At the r2SCAN+rVV10 level, a shorted metal/ferroelectric/metal capacitor with a tetragonal BaTiO₃ (001) film (space group P4mm) between a SrO-ended SrRuO₃(001) bottom contact and an Ag(001) top contact (17 cation planes thick, ending in TiO2, cubic perovskite SrRuO3 and fcc Ag strained to fit the film, abrupt single-domain model, polarized away from the top interface, reached by spontaneous reversal from the opposite polarity, planes counted from the interface that the polarization points away from) (remark: not checked against measurements) shows an out-of-plane polar offset Δz(cation–anion) at cation plane 7 of 0.15 Å, an out-of-plane polar offset Δz(cation–anion) at cation plane 8 of 0.13 Å, an out-of-plane polar offset Δz(cation–anion) at cation plane 9 of 0.15 Å, an out-of-plane polar offset Δz(cation–anion) at cation plane 10 of 0.13 Å, an out-of-plane polar offset Δz(cation–anion) at cation plane 11 of 0.15 Å and an out-of-plane polar offset Δz(cation–anion) at cation plane 12 of 0.13 Å.

According to r2SCAN+rVV10, a hexagonal wurtzite Zn₀.₆₇Mg₀.₃₃O(0001) slab between the Al-terminated (001) surfaces of two RhAl electrodes shorted together (8 cation planes thick, ordered alloy with zigzag chains of the rarer cation, CsCl-type RhAl strained to fit the film, single domain, planes counted from the interface that the polarization points away from) (remark: not checked against measurements; the electrode is strained by up to 5.8%; an interface reacted) has an out-of-plane polar offset Δz(cation–anion) at cation plane 7 of 0.62 Å and an out-of-plane polar offset Δz(cation–anion) at cation plane 8 of 0.03 Å.